First-principles data

NaSr2SbO (space group P4/mmm) was studied in MACE-MPA-0 (machine-learned potential), where its lowest zone-centre optic mode frequency (negative when imaginary) equals 59.85 cm^-1.

VMoN (space group P31m, No. 157) (at the lattice parameters of TiMoN) was studied in r2SCAN meta-GGA, where its calculated band gap equals 0.00 eV.

VW7 (space group P4/mmm, No. 123) was studied in r2SCAN meta-GGA, where its density equals 17.83 g/cm³, its average nearest-neighbour interatomic distance equals 2.720 Å, its unit-cell edge length a equals 4.447 Å, its c equals 6.299 Å and its average distance from the V site to its 8 nearest neighbors equals 2.715 Å.

Within r2SCAN meta-GGA, HfGeO4 (hafnium germanate) (space group I41/amd, No. 141) is found to have a relative permittivity εr (electronic contribution, averaged over directions) of 3.995 and a direction-averaged n(0) of 1.999.